First-principles data

HSE06 (relaxed in HSE06) predicts that an interstitial O2 molecule in amorphous InGaZnO4 of low density (4.75 g/cm³) (at a site beside a void where it rests at charge 0 as a triplet O2 molecule, with O bonded to no metal, and O bonded to Zn at 2.45 Å) (remark: a learned potential made the glass; not checked against measurements, and a related check on crystals missed; one site in one model; includes a lasting rearrangement of the glass) has a (-/2-) double acceptor level below the conduction band of 0.00 eV.